Computed values

crystal & space group & theory & remark & ΔH_mix relative to SrTiO3 (I4/mcm) and SrSnO3 (I4/mcm) [meV/atom] \\
\hline
Sr2TiSnO6 & I4/m, #87 & rigid-ion Morse (force field) & doubtful: the cell and its end members may not have kept one structure & -0.933 \\